* POI2Br (P-1, triclinic): rev-vdW-DF2 volume 33.1 Å³ per atom
* Y2MoO6 (C2/m, monoclinic): DFT (r2SCAN) net moment 0.00 μB per atom